First-principles data

Task: estimate the DD-PBE0 on HSE06 geometries result for a nearest-neighbor V(C)–V(C) pair in zinc-blende SiC (3C polytype, charge +1, spin 1/2, about Cs symmetry, nucleus: Si with 4 C at 1.88 to 1.90 Å, 3.06 Å from the atom with the most spin, mean of 2 alike).
Answer: site spin magnetisation (Voronoi-cell integration) 0.008 electrons

Q: What does B2GP-PLYP-D3(BJ)//ωB97X-D3(BJ) give for the gas-phase electron-impact dissociative ionization GaF₃(C₂H₄) + e⁻ → F⁺ + GaF₂(C₂H₄) + 2e⁻ (remark: not checked against measurements)?
A: The thermochemical threshold E_th(0 K) is 22.65 eV.

Task: estimate the r2SCAN+rVV10 result for Ir_3 on bare Ge(100)-p(2×2) with tilted (buckled) dimers (most stable structure found, including reactions with the surface) (remark: this method missed its lab check; may include a change of the surface itself; an atom lies within the surface; it reacts with the surface, and a lower structure may well be missing).
Answer: energy gain per atom on clustering of isolated adatoms (positive if clustering is favourable) 1.56 eV, E/atom above the bulk metal 0.34 eV and E_b = (E_slab + n E_atom − E_cluster/slab)/n 7.24 eV

Q: What does r2SCAN give for an O atom (bonded to 3 Ga; 3.55 Å from the defect) at interstitial H (charge +1; as a hydroxyl; nearest metals Ga at 2.4 Å, Ga at 2.5 Å, Ga at 2.5 Å, Ga at 2.7 Å and Ga at 2.8 Å) in Ga₂O₃ in the amorphous phase (remark: such values missed their lab check; a learned potential made the glass)?
A: The ¹⁷O quadrupolar coupling constant C_Q is 6.96 MHz and the EFG asymmetry parameter η is 0.14.

Task: estimate the r2SCAN+rVV10 result for the coincidence interface of C54 TiSi2(001) with Ru(0001) (matched at 1:3 surface cells, rotated by 29.9°, Ru strained by 2% and 1.4%, with a the shortest axis and c the longest) (remark: the same calculation in r2SCAN missed its lab check; an idealized interface).
Answer: work of adhesion 5.53 J/m2

Q: What does LDA give for wurtzite Al0.67Sc0.33N with Ga on 50% of the cation sites (stress-free, one quasi-random Ga24Sc16Al8N48 cell, uniform polarization reversal through the layered hexagonal structure) (remark: not checked against measurements)?
A: The polarization reversal barrier is 155.6 meV per formula unit and the end-point energy difference of the switching path (final minus initial) at fixed dopant arrangement is 0.7 meV per formula unit.

Q: What does harmonic transition-state theory on RPBE//rev-vdW-DF2 give for the surface step Si₃H₈(ads) → SiH₃SiHSiH₃(ads) + H(ads) on CsCl-structured RuSi(110) with mixed Ru/Si termination (remark: an adsorbate has partly split; the surface itself rearranges; it probably has a faster way to split)?
A: The 200 °C forward rate constant, log10(k/s⁻¹) is 5.1, the 300 °C forward rate constant, log10(k/s⁻¹) is 6.4 and the 400 °C forward rate constant, log10(k/s⁻¹) is 7.3.

Q: What does r2SCAN give for Au on Si's site next to In on Si's site in diamond cubic Si (Fd-3m) (net spin 2 μB at charge 0 and 1 μB at charge -1) (remark: the spin is unsure; a lower electronic state was found; such barriers missed their lab check, and real ones can be far lower)?
A: The Marcus electron-capture barrier, q = 0 is 0.10 eV and the Marcus activation energy for hole capture by the defect in charge state -1 is 0.39 eV.

Q: What does r2SCAN+rVV10 on rescaled r2SCAN geometries give for a Nᵢ center in cubic Pd (Fm3̄m) (P_NH₃ = P_H₂ = 1 bar, solid solution only, compounds not considered) (remark: the same calculation in r2SCAN missed its lab check on heats of solution; run without spin, though r2SCAN would give the crystal moments)?
A: The log₁₀ c_eq (dissolved N atoms per host atom, T = 100 °C) is -23.5, the log₁₀ c_eq (dissolved N atoms per host atom, T = 400 °C) is -12.3 and the log₁₀ c_eq (dissolved N atoms per host atom, T = 800 °C) is -6.9.

Q: What does PBEsol give for Re6 cluster adsorbed on graphene (most stable cluster geometry obtained, surface reaction not included) (remark: the same calculation in r2SCAN+rVV10 missed its lab check)?
A: The energy gain per atom on clustering of isolated adatoms (positive if clustering is favourable) is 5.23 eV, the energy to remove one atom from the cluster as an isolated adatom is 7.24 eV, the E/atom above the bulk metal is 3.47 eV, the E_b = (E_slab + n E_atom − E_cluster/slab)/n is 5.32 eV, the energy required to break up into separate 4- and 2-atom clusters on the surface is 6.97 eV and the energy required to break up into separate 3- and 3-atom clusters on the surface is 7.78 eV.

Task: estimate the LDA result for parallel-stacked bilayer MoS₂ along the AbA BcB → AbA CaC sliding path (under -1% biaxial strain, stacking listed bottom to top, anions in uppercase) (remark: not checked against measurements; the LDA lacks long-range dispersion).
Answer: interlayer BE 12.60 meV Å⁻²

Task: estimate the rev-vdW-DF2 result for the MoO(acac)/Mo(321) adsorption system (acac: acetylacetonate) (remark: this method missed its lab check).
Answer: ΔE_form (ref. Mo(s), CH₄(g), H₂O(g), H₂(g)) 0.25 eV